DFT results

1. amorphous SiO2 surface model (OH coverage = 4.1 nm⁻²), band of the O-H stretch of OH bonded to Si (2 modes per cell) at the reacting site before the step O-H* + SiPh(OMe)3 → O-SiPh(OMe)2* + MeOH, 1.5 nm² cell: r²SCAN+rVV10 (remark: such values missed their lab check in r2SCAN+rVV10; one small patch, and a learned potential made the glass) minimum harmonic wavenumber among the band's modes 3831 cm⁻¹, harmonic wave number of the uppermost mode in the band 3861 cm⁻¹, harmonic frequency (E ⊥ surface) 3859 cm⁻¹, harmonic frequency ω as probed by a surface-parallel IR field 3835 cm⁻¹
2. bixbyite indium(III) oxide, vanadium incorporated on the indium sublattice, on the In site with 6 O neighbours at a mean 2.19 Å, net spin 0 μB at charge +2 and 1 μB at charge +1: HISS (remark: the host also self-traps holes; such barriers missed their lab check, and real ones can be far lower) classical barrier to hole trapping by the defect in charge state +1, from configuration-coordinate curves 0.05 eV, Marcus barrier for valence-band hole capture by the +1 charge state 0.02 eV
3. NH2/NH-terminated amorphous Si3N4 (4.3 NH2/nm², 4.3 NH/nm²), reaction NH2* + OctPO3H2 → C8H18O3P* + NH3 (OctPO3H2 = octylphosphonic acid), 2.33 nm² cell, gas at 10 Pa: transition-state theory on ωB97M-V//r²SCAN+rVV10 (remark: r2SCAN+rVV10 missed its lab check on sticking probabilities; its edge-sharing tetrahedra may be unusually reactive; one patch of a glass that a learned potential made; other bonds change too; the slab has a lower form; with estimated vibrations) log10 of the net rate per site in s⁻¹ at 150 °C, for this reaction in the absence of competing ones 4.3, log10 of the net rate per site in s⁻¹ at 250 °C, for this reaction in the absence of competing ones 4.2, log10 of the net rate per site in s⁻¹ at 350 °C, for this reaction in the absence of competing ones 4.2, log10 of the net rate per site in s⁻¹ at 450 °C, for this reaction in the absence of competing ones 3.9
4. (111) face of silicon with one hydrogen atom chemisorbed on each outermost atom, band of the Hf-N stretch of N bonded to two C and Hf (mixed with the rock of CH3 bonded to C; skeletal bend at N bonded to two C and Hf; 2 modes per cell) at the reacting site after the step Si-H* + Hf(NEtMe)4 → Si-Hf(NEtMe)3* + HNEtMe, 1.2 nm² cell: rev-vdW-DF2 (remark: the product may have lower forms) mean internuclear distance r of the bonds taking part in the stretch 2.021 Å
5. gas-phase dissociation Hf(NH2)(NMe2)⁺ → Hf(NH2) + NMe2⁺: ωB97M-V//ωB97X-D3(BJ) (remark: not checked against measurements; a ground state's spin is unsure; the ion is taken intact, though it has a lower isomer) dissociation energy D_0 6.58 eV
6. Al(CH3CH(CH3)O)Cl* → AlCl* + CH3CH(CH3)O* on the Al-terminated Al3Ti(110) surface: harmonic transition-state theory on r²SCAN+rVV10//rev-vdW-DF2 (remark: the same calculation in rev-vdW-DF2 missed its lab check on barriers; the saddle has no imaginary mode on a rigid slab) log10(k_1/s⁻¹), forward step, T = 200 °C 5.0, log10(k_1/s⁻¹), forward step, T = 300 °C 6.3, log10(k_1/s⁻¹), forward step, T = 400 °C 7.2, log10 of the reverse rate coefficient in s⁻¹ per surface site at 300 °C, for unit coverages of the reacting species 10.7
7. V_O–2F complex near the interface of a-Al2O3 on a-InGaZnO4, 2.5 Å into the amorphous InGaZnO4 from interface 2: r2SCAN (remark: one site in one model; a nearby site is lower; a lower state of another sort isn't counted; a lower structure may be missing; not checked against measurements) ΔE_pass relative to F2 molecules, E_F at mid-gap of a-InGaZnO4 (negative = exothermic) -6.42 eV, E_pass for passivation with 2 HF molecules and H2 evolution, negative if exothermic, E_F = midgap of amorphous InGaZnO4 -0.79 eV
8. La-doped layered hexagonal GaN (8.33% of cation sites, layers held flat), clamped to the wurtzite phase's (0001) plane at -1% biaxial strain, one quasi-random Ga44La4N48 cell: r2SCAN (remark: not checked against measurements) total energy relative to the wurtzite-structure film 515.0 meV per formula unit
9. the gas-phase dissociative electron attachment e⁻ + WOF4(OMe2) → WOF3(OMe2)⁻ (as loosely held pieces) + F: r²SCAN-D4//ωB97X-D3(BJ) (remark: not checked against measurements; a ground state's spin is unsure) thermodynamic threshold (T = 0 K) 3.80 eV
10. F-43m SiGe host with gallium incorporated at 3.12% of the germanium lattice positions (7.3×10²⁰ cm⁻³), ordered alloy, periodic array of neutral dopants, at the undoped r2SCAN lattice, no spin-orbit coupling: r2SCAN (remark: the same calculation in HSE06 missed its lab check) calculated E_g(charged) − E_g(neutral) for the undoped host with as many holes in jellium 0.016 eV, optical effective mass of the undoped host with the same number of holes in a jellium background 0.318 mₑ, unscreened plasma energy of the undoped host at the same hole concentration with a jellium background 1.78 eV
11. gaseous SiCl4(PMe3): PBE0-D3(BJ) dipole moment 7.41 D, E_HOMO -7.60 eV, calculated HOMO–LUMO gap 6.73 eV, E_ZPE 320.3 kJ/mol, S°(298 K) 486 J/(mol K), wavenumber of the strongest IR-active mode in the harmonic approximation 537 cm⁻¹
12. H2O(ad) + O(ad) → 2 OH(ad) on (110)-oriented W: harmonic transition-state theory on RPBE//rev-vdW-DF2 (remark: a lower minimum lies just before the saddle) log₁₀(k_1/s⁻¹), forward step, per site with θ = 1 for each adsorbed reactant, T = 200 °C 6.9, log₁₀(k_1/s⁻¹), forward step, per site with θ = 1 for each adsorbed reactant, T = 300 °C 7.8, log₁₀(k_1/s⁻¹), forward step, per site with θ = 1 for each adsorbed reactant, T = 400 °C 8.4
13. rutile TiO2 [P42/mnm], Ir on Ti's site: r2SCAN Bader charge on Ir for defect charge state q = +2 2.35 e, Bader charge on Ir for defect charge state q = +1 2.13 e, Bader charge on Ir for defect charge state q = 0 1.88 e, Bader charge on Ir for defect charge state q = -1 1.64 e
14. amorphous In-Ga-Zn-O (In:Ga:Zn = 3:1:2), O atom (bonded to 1 Ga and 3 Zn; 3.32 Å from the defect) at an O vacancy (charge 0; the missing O was bonded to 1 In, 1 Ga and 2 Zn; nearest metals In at 1.4 Å, Zn at 1.8 Å, Zn at 2.6 Å, Ga at 3.0 Å and Ga at 3.6 Å): r2SCAN (remark: such values missed their lab check; a learned potential made the glass) C_Q (e²qQ/h) of ¹⁷O -2.43 MHz, EFG asymmetry parameter η 0.41
15. zirconium mononitride [Fm-3m], silicon diffusing by the vacancy mechanism, on N's site, paired with a vacancy of N: r2SCAN (remark: this method missed its lab check) extrinsic diffusion activation energy (fixed vacancy concentration) 3.18 eV
16. LaF3(0001) slab, ligand transfer F* + Hhfac → hfac* + HF, which hands hfac to a top La atom (originally bonded to 9 F), 1.33 nm² cell: r²SCAN+rVV10 r(O–La) for the newly formed bond, product 2.48 Å
17. hydroxylated wurtzite ZnO(0001) (5.6 bridging OH/nm²), band of the bend of OH bonded to three Zn (mixed with the bend of OH bonded to Mo and Zn; the lower in wavenumber of 2 such; one mode per cell) at the reacting site after the step O-H* + MoO2Cl2 → O-MoO2Cl* + HCl, 1.1 nm² cell: r²SCAN+rVV10 (remark: not checked against measurements; the slab has an unscreened polarization field; the product may have lower forms) integrated IR absorption intensity per cell, polarised along the surface normal 2.6 km/mol
18. layered hexagonal (held flat) Al0.67Sc0.33N with compensating vacancies on 4.17% of the cation sites and compensating vacancies on 4.17% of the N sites, stress-free, one quasi-random Al30Sc16N46 cell: r²SCAN+rVV10 ECN of Al 4.4, average bond distance of Al to its bonded neighbors 1.960 Å, ECN of Sc 4.7, average bond distance of Sc to its bonded neighbors 2.106 Å, ECN of N 4.4, average bond distance of N to its bonded neighbors 2.002 Å
19. MoH2Cp2 adsorbed on Mo(110): optB88-vdW//rev-vdW-DF2 (remark: the same calculation in rev-vdW-DF2 missed its lab check; some starts fell apart, so it may be short-lived) ΔE_ads (negative for stable adsorption) -2.84 eV, formation energy (reference species: Mo(s), CH4(g), H2(g)) 8.94 eV
20. amorphous Ga-Zn oxide (Ga:Zn = 1:2), O atom (bonded to 4 Zn; 2.81 Å from the defect) at an O vacancy holding one H (charge -1; as H on metal; the missing O was bonded to 1 Ga and 3 Zn; nearest metals Zn at 1.5 Å, Zn at 1.6 Å, Zn at 1.8 Å, Zn at 2.0 Å and Zn at 3.3 Å): LAK on r²SCAN geometries (remark: such values missed their lab check; a learned potential made the glass; metals trap two of the electrons, and in HSE06 such forms are almost never as stable as charge +1) C_Q (e²qQ/h) of ¹⁷O 2.32 MHz
21. adsorbed SiCl2 on Si-terminated Mo5Si3(110): rev-vdW-DF2 (remark: this method missed its lab check) ΔE_ads (negative for stable adsorption) -2.56 eV, ΔE_form with HCl, SiH4 and H2 gases as the energy reference -2.76 eV
22. Ta on Cu's site in amorphous Cu50Ta50, mean over sites: RPBE on r²SCAN geometries (remark: not checked against measurements; a learned potential made the glass; only 2 sites gave a value) E_f of the substitutional defect relative to bulk Ta and bulk Cu 0.58 eV
23. regular network O atom close to the interface of amorphous HfO2 on amorphous InGaZn4O7, 3.1 Å into the amorphous HfO2 from interface 2, total charge +1, reaction: O-H → H on another O, sought towards the channel's middle: HISS (remark: one path at one site in one model; the products have a lower arrangement; not checked against measurements) reverse barrier 0.26 eV, energy of the final state relative to the initial state 0.20 eV
24. indium(III) antimonide [F-43m], in tension along [110], other stresses relaxed: RPBE (remark: the same calculation in r2SCAN missed its lab check) theoretical tensile strength, taken at the first true-stress peak 5.89 GPa